Simulation summary

Task: estimate the SevenNet-0 (machine-learned potential) result for orthorhombic lithium lanthanum magnesium phosphide (LiLaMgP2) in Pmmm (remark: doubtful: it relaxed to a cell whose proportions differ from the given one's by over 8%; without LO-TO splitting).
Answer: maximum zone-center phonon frequency (no LO-TO splitting) 355 cm^-1

Task: estimate the DFT (PBEsol) result for LaYGa2O6 in P4/mmm (remark: without LO-TO splitting).
Answer: maximum zone-center phonon frequency (no LO-TO splitting) 765 cm^-1

Task: estimate the DFT-LDA result for hexagonal rubidium hydride (RbH) in P63/mmc (remark: without LO-TO splitting).
Answer: maximum zone-center phonon frequency (no LO-TO splitting) 607 cm^-1

Task: estimate the DFT (PBEsol) result for ThRh2Si2 in I4/mmm (+2.4% biaxial strain in the (100) plane, other dimensions held) (remark: without LO-TO splitting).
Answer: maximum zone-center phonon frequency (no LO-TO splitting) 362 cm^-1

Q: What does SevenNet-l3i5 (machine-learned potential) give for tetragonal Nb4NaO5F in P4/mmm (remark: without LO-TO splitting)?
A: The maximum zone-center phonon frequency (no LO-TO splitting) is 605 cm^-1.

Task: estimate the SevenNet-l3i5 (machine-learned potential) result for tetragonal barium tin titanium oxide (BaSnTi2O6) in P4/mmm (remark: without LO-TO splitting).
Answer: maximum zone-center phonon frequency (no LO-TO splitting) 658 cm^-1

Task: estimate the PBE+D3(BJ) result for orthorhombic antimony(III) oxide fluoride (SbOF) in Pna21 (remark: without LO-TO splitting).
Answer: maximum zone-center phonon frequency (no LO-TO splitting) 672 cm^-1

Q: What does DFT (PBE) give for Na3VO4 in I-42m (remark: without LO-TO splitting)?
A: The maximum zone-center phonon frequency (no LO-TO splitting) is 803 cm^-1.